TPSS predicts that cubic Sr$_{2}$AlFeO$_{6}$ (space group #225) (remark: not the ground state; doubtful: the cell and its end members may not have kept one structure) has an energy of mixing from SrFeO3 and SrAlO3 in the Pm-3m structure of -33.49 meV/atom.